Crystal  Symmetry  Case  Theory  Volume per atom [Å3/atom]
ordered Cs0.5Rb0.5Br  P4/mmm, No. 123  3 + 3 superlattice  r2SCAN meta-GGA  37.8